Calculated properties

When Sn4S7Se (Cm) is calculated with PBE+D3(BJ) (remark: doubtful), the electron effective mass is 0.37 m_0.